Computed values

Calculations on VPtS2Se2 [Pm, no. 6] (in the TaPtS2Se2 lattice) with OFR2 yield a largest spin moment on one atom of 1.185 μB.
With PBEsol, we obtain for Hf3TaMn4 [P4/mmm, no. 123] (remark: doubtful) a largest spin moment on one atom of 0.650 μB.
With mBEEF, we obtain for HfVO4 [C2/m, no. 12] a largest spin moment on one atom of 1.066 μB.
With PBEsol+SOC, we obtain for ferric iodide [C2/m, no. 12] a largest spin moment on one atom of 3.430 μB and a largest orbital moment on one atom, in size of 0.164 μB.